Calculated properties

| formula | case | method | remark | result |
|---|---|---|---|---|
| encounter complex for gas-phase conversion of Rh(CH₂CHCH₂)₃ and Al(C₂H₅)₃ into Rh(CH₂CHCH₂)₂(C₂H₅) and Al(CH₂CHCH₂)(C₂H₅)₂ by ligand exchange | spin multiplicity 1 | PW6B95-D3(BJ)//ωB97X-D3(BJ) | not checked against measurements | enthalpy relative to the separated reactants at 298 K -43.9 kJ mol⁻¹ |
| Mo(110)-(2×1) with 0.5 ML of O in threefold hollow sites | C atom (bonded to H, 2 C and Hf; one of 5 alike) of intact adsorbed HfCp(NMe2)3, 0.89 nm⁻² coverage | r2SCAN on r2SCAN+rVV10 geometries | at best metastable, as a reacted form is lower; the hole is probably overscreened in this small cell; a charge-transfer final state, so the main line may lie higher | QTAIM charge of C in the presence of the core hole, including the hole's charge -1.31 e; Bader electrons gained by the adsorbate upon core-hole creation (overestimates the charge transfer) 0.59 |